Computed values

| Crystal | Symmetry | Functional | Remark | Highest phonon wavenumber at q = 0 (without LO–TO splitting) [1/cm] |
|---|---|---|---|---|
| Zn<sub>4</sub>CdTe<sub>4</sub>S | I-4 | PET-MAD-S 1.6 (machine-learned potential) | without LO-TO splitting | 278 |